Simulation summary

Crystal  System  Theory  Remark  Result
amorphous HfO2 with 6.7 OH per nm²  reaction O-H* + Hf(MeCp)2Me2 → O-Hf(MeCp)2Me* + CH4 (Hf(MeCp)2Me2 = dimethylbis(methylcyclopentadienyl)hafnium) at a full inhibitor layer of butanethiol (bound by BuSH + OH* → C4H9S* + H2O; 3.3 per nm²), less one molecule per cell,, 1.19 nm² cell, gas at 10 Pa  transition-state theory on ωB97M-V//r2SCAN+rVV10  not checked against measurements; one patch of a glass that a learned potential made; with estimated vibrations  activation energy for reaction out of the adsorbed state from the Arrhenius equation at 250 °C 0.40 eV; lg(k/s⁻¹) for the reaction starting from the adsorbed state, 250 °C 7.9; log10 of the back-reaction rate constant in s⁻¹ at 250 °C -11.8; log10 of the first-order rate constant for desorption of the gaseous product in s⁻¹ at 250 °C 12.7; log10 of the reactive uptake coefficient at 250 °C -1.8
a-Si3N4 surface bearing 4.3 NH2 groups and 4.3 NH groups per nm²  reaction N-H* + Ru(EtCp)(dmpd) → N-Ru(EtCp)* + Hdmpd (Ru(EtCp)(dmpd) = (2,4-dimethylpentadienyl)(ethylcyclopentadienyl)ruthenium), 1.16 nm² cell, gas at 10 Pa  transition-state theory on rev-vdW-DF2//r2SCAN+rVV10  this method missed its lab check on sticking probabilities; crowded by its periodic images; its edge-sharing tetrahedra may be unusually reactive; one patch of a glass that a learned potential made; the saddle may be that of another motion; the slab has a lower form  activation energy for reaction out of the adsorbed state from the Arrhenius equation at 250 °C 1.22 eV; lg(k/s⁻¹) for the reaction starting from the adsorbed state, 250 °C 1.7; log10 of the back-reaction rate constant in s⁻¹ at 250 °C 9.2; log10 of the gross forward rate per site in s⁻¹ at 250 °C, not corrected for the reverse reaction -5.3
a-Al2O3 slab with 7.2 surface OH per nm²  reaction [C2H3O2]* + Mo(C6H6)2 → [C2H3O2]Mo(C6H6)* + C6H6 at a full inhibitor layer of acetic acid (bound by AcOH + OH* → C2H3O2* + H2O; 5.4 per nm²), less one molecule per cell,, 1.11 nm² cell, gas at 10 Pa  transition-state theory on rev-vdW-DF2//r2SCAN+rVV10  not checked against measurements; a lower path may exist; from a constrained structure, not a true saddle; one patch of a glass that a learned potential made; the constraint may raise the top; the reference layer relaxed to a lower form; the slab has a lower form; the true top may be higher; with estimated vibrations  activation energy for reaction out of the adsorbed state from the Arrhenius equation at 250 °C 2.34 eV; lg(k/s⁻¹) for the reaction starting from the adsorbed state, 250 °C -10.8
a-SiO2 slab with 4.1 surface OH per nm²  reaction O-H* + AlMe3 → O-AlMe2* + CH4 (AlMe3 = trimethylaluminium) at a full inhibitor layer of bis(dimethylamino)dimethylsilane (bound by SiMe2(NMe2)2 + H* → SiC4H12N* + C2H7N; 2.1 per nm²), less one molecule per cell,, 1.45 nm² cell, gas at 10 Pa  transition-state theory on rev-vdW-DF2//r2SCAN+rVV10  not checked against measurements; one patch of a glass that a learned potential made; the reference layer relaxed to a lower form; the slab has a lower form; with estimated vibrations  activation energy for reaction out of the adsorbed state from the Arrhenius equation at 250 °C 0.73 eV; lg(k/s⁻¹) for the reaction starting from the adsorbed state, 250 °C 6.1; log10 of the back-reaction rate constant in s⁻¹ at 250 °C -4.1; Arrhenius-form activation energy for release of the gaseous product from the surface at 250 °C 0.04 eV; log10 of the first-order rate constant for desorption of the gaseous product in s⁻¹ at 250 °C 12.5; log10 of the reactive uptake coefficient at 250 °C -2.3
clean (110) facet of W  reaction [C6H5N]H* + Mo(NtBu)2(NMe2)2 → [C6H5N]Mo(NtBu)2(NMe2)* + HNMe2 (Mo(NtBu)2(NMe2)2 = bis(tert-butylimido)bis(dimethylamido)molybdenum) at a full inhibitor layer of aniline (bound by aniline → C6H6N* + ½ H2; 2.0 per nm²), 1.48 nm² cell, gas at 10 Pa  transition-state theory on optB88-vdW//r2SCAN+rVV10  not checked against measurements; from a constrained structure, not a true saddle; with estimated vibrations  activation energy for reaction out of the adsorbed state from the Arrhenius equation at 250 °C 0.25 eV; lg(k/s⁻¹) for the reaction starting from the adsorbed state, 250 °C 6.9; log10 of the back-reaction rate constant in s⁻¹ at 250 °C 8.9; log10 of the reactive uptake coefficient at 250 °C -1.6
clean (0001) facet of Ru  reaction Ru(PhEt)(Et-chd) → Ru(PhEt)* + Et-chd* (Ru(PhEt)(Et-chd) = (1-ethyl-1,4-cyclohexadiene)(ethylbenzene)ruthenium) at a full inhibitor layer of (dimethylamino)trimethylsilane (bound by SiMe3(NMe2) → SiC5H14N* + ½ H2; 1.9 per nm²), 1.57 nm² cell, gas at 10 Pa  transition-state theory on rev-vdW-DF2//r2SCAN+rVV10  not checked against measurements; from a constrained structure, not a true saddle; the inhibitors move aside, over an unknown barrier; with estimated vibrations  activation energy for reaction out of the adsorbed state from the Arrhenius equation at 250 °C 2.43 eV; lg(k/s⁻¹) for the reaction starting from the adsorbed state, 250 °C -8.4; log10 of the reactive uptake coefficient at 250 °C -26.7
clean TiN(100)  reaction acetone → C3H5O* + H* (by C-H scission, on the surface's metal atoms), 1.16 nm² cell, gas at 10 Pa  transition-state theory on optB88-vdW//r2SCAN+rVV10  r2SCAN+rVV10 missed its lab check on sticking probabilities  activation energy for reaction out of the adsorbed state from the Arrhenius equation at 250 °C 0.89 eV; lg(k/s⁻¹) for the reaction starting from the adsorbed state, 250 °C 5.6; log10 of the back-reaction rate constant in s⁻¹ at 250 °C 4.8; log10 of the reactive uptake coefficient at 250 °C -2.7
bare Cu(111)  reaction HfCl4 → HfCl3* + Cl* at a full inhibitor layer of butylamine (bound by BuNH2 → C4H10N* + ½ H2; 6.1 per nm²), 1.48 nm² cell, gas at 10 Pa  transition-state theory on r2SCAN+rVV10  not checked against measurements; an inhibitor lifts off the surface, over an unknown barrier; from a constrained structure, not a true saddle; includes a rearrangement of the surface; the inhibitors move aside, over an unknown barrier; with estimated vibrations  activation energy for reaction out of the adsorbed state from the Arrhenius equation at 250 °C 0.39 eV; log₁₀ of the Arrhenius prefactor for the surface reaction starting from the adsorbed state, in s⁻¹, at 250 °C 12.7; lg(k/s⁻¹) for the reaction starting from the adsorbed state, 250 °C 9.0; log10 of the gross forward rate per site in s⁻¹ at 250 °C, not corrected for the reverse reaction -1.6
clean (110) facet of Mo  reaction MoOCl4 → MoCl4* + O* at a full inhibitor layer of butanethiol (bound by BuSH → C4H9S* + ½ H2; 5.9 per nm²), 1.54 nm² cell, gas at 10 Pa  transition-state theory on r2SCAN+rVV10  not checked against measurements; each molecule is taken to wait as the bound ion; from a constrained structure, not a true saddle; the adsorbed precursor is ionized, so this holds only at about one per cell; the inhibitors move aside, over an unknown barrier; the top may be a constrained point on the way into the layer; with estimated vibrations  activation energy for reaction out of the adsorbed state from the Arrhenius equation at 400 °C 1.20 eV; log₁₀ of the Arrhenius prefactor for the surface reaction starting from the adsorbed state, in s⁻¹, at 400 °C 12.2; lg(k/s⁻¹) for the reaction starting from the adsorbed state, 400 °C 3.2; log10 of the gross forward rate per site in s⁻¹ at 400 °C, not corrected for the reverse reaction 3.1